Formula & Symmetry & Functional & Result \\
\hline
tetragonal Sc$_{5}$Ni$_{4}$Ga & #123 & r²SCAN & nearest neighbours (Sc–Ni) 2.71 Å; nearest neighbours (Sc–Ga) 2.88 Å \\
Ho2Cu(SO4)2(TeO3)2 & P-1 & r2SCAN shifted to the HSE06 gap & refractive index at long wavelengths 1.78; electronic permittivity 3.15; refractive index at 589 nm 1.79; birefringence at long wavelengths 0.086; birefringence at 589 nm 0.094; Abbe number 57 \\